* monoclinic Rb2SnGeSbBi (space group Cm): PBEsol average bond length from Sn to its 3 closest atoms 2.935 angstrom, average bond length from Ge to its 3 closest atoms 2.794 angstrom